Calculated properties

| crystal | system | functional | Bader atomic charge q(Al) in the electronic ground state [e] | Bader charge of Al with the core hole (hole charge included) [e] |
|---|---|---|---|---|
| bare α-Al2O3(0001) | surface Al atom (bonded to 3 O, and to S of the adsorbate; 0.4 Å above the adsorbate-free surface's top heavy atom) beside adsorbed atomic S, coverage 0.73 per nm² | r²SCAN on r²SCAN+rVV10 geometries | 2.43 | 2.74 |